Calculated properties

Task: estimate the DFT-PBEsol result for Ba<sub>2</sub>Sr<sub>2</sub>AsBiO [Imm2].
Answer: volume per atom 32 Å3/atom

Task: estimate the DFT-HSE06 result for LaRu<sub>2</sub>Zn<sub>3</sub> [P6/mmm].
Answer: computed E<sub>g</sub> 0.0 eV

Q: What does DFT-r2SCAN give for AgCuTlInTe4 [I-4]?
A: The formation energy per atom is -0.3 eV atom⁻¹.

Q: What does DFT-PBEsol give for BaSrCa<sub>2</sub>O<sub>2</sub>Te<sub>2</sub> [P3m1] (+2.4% (0001) biaxial strain)?
A: The static relative permittivity is 15.

Q: What does DFT-PBEsol give for Ta<sub>2</sub>Ti<sub>2</sub>CN<sub>3</sub> [P3m1]?
A: The density of electronic states g(E) within roughly 0.2 eV on either side of the Fermi level is 0.636 states/eV per atom, the degree of spin polarisation around E<sub>F</sub> is 11.77 %, the VRH shear modulus G is 166.1 GPa, the Young's modulus (Voigt–Reuss–Hill average) is 419.7 GPa, the second-order elastic constant C<sub>11</sub> is 560.4 GPa and the second-order elastic constant C<sub>12</sub> is 176.6 GPa.

Q: What does SevenNet-l3i5 (machine-learned potential) give for Mn<sub>4</sub>Rh<sub>4</sub>BiSb<sub>3</sub> [P-43m]?
A: The formation energy per atom is -0.2 eV atom⁻¹.

Task: estimate the DFT-PBEsol result for YGaO<sub>2</sub>S [P4mm].
Answer: polarization-averaged long-wavelength refractive index 2.260

Task: estimate the DFT-r2SCAN result for Sc<sub>4</sub>AsSb<sub>2</sub>Bi [P2/m] (-2.4% (001) biaxial strain).
Answer: density of electronic states g(E) within roughly 0.2 eV on either side of the Fermi level 0.158 states/eV per atom, E<sub>strained</sub> − E<sub>unstrained</sub> 10.69 meV per atom and ⟨σ<sub>∥</sub>⟩ (tension positive) -2.954 GPa

Task: estimate the DFT-PBEsol result for scheelite HfGeO<sub>4</sub> (uniaxial strain ε = +1.2% along [100]).
Answer: lowest optical phonon frequency at Γ (imaginary shown as negative) 138.1 cm⁻¹, one-third of the trace of the high-frequency dielectric tensor 4.770 and polarization-averaged long-wavelength refractive index 2.184

Task: estimate the rVV10 result for Nb2SnS3Se3 [P3m1].
Answer: formation energy per atom -0.7 eV atom⁻¹

Q: What does HSE06+BSE give for K<sub>2</sub>TlTaSe<sub>4</sub> [I-42m]?
A: The binding energy E<sub>b</sub> of the lowest-energy direct exciton is 0.520 eV and the energy of the first bright exciton is 2.501 eV.

Task: estimate the DFT-r2SCAN result for GeSi7 [Cm] (remark: without LO-TO splitting).
Answer: ω<sub>max</sub>(Γ) 510 cm⁻¹

Q: What does SevenNet-l3i5 (machine-learned potential) give for BaIn<sub>2</sub>AgZn [I4mm]?
A: The second-order elastic constant C<sub>44</sub> is 13.25 GPa, the Hill-averaged Poisson ratio is 0.361, the speed of sound (longitudinal, polycrystalline) is 2.852 km/s, the transverse elastic wave velocity in the polycrystal is 1.329 km/s and the elastic Debye temperature θ<sub>D</sub> is 148.7 K.

Q: What does CHGNet 0.3.0 (machine-learned potential) give for ErAuCu<sub>4</sub> [F-43m] (-2.4% (001) biaxial strain)?
A: The volume per atom is 15 Å3/atom.

Q: What does DFT (LDA) give for TaTi3C2N2 [P-6m2]?
A: The density of electronic states g(E) within roughly 0.2 eV on either side of the Fermi level is 0.390 states/eV per atom.

Q: What does rVV10 give for 1T-PtS<sub>2</sub> (-3% (10-10) biaxial strain)?
A: The E<sub>strained</sub> − E<sub>unstrained</sub> is 12.98 meV per atom and the ⟨σ<sub>∥</sub>⟩ (tension positive) is -3.804 GPa.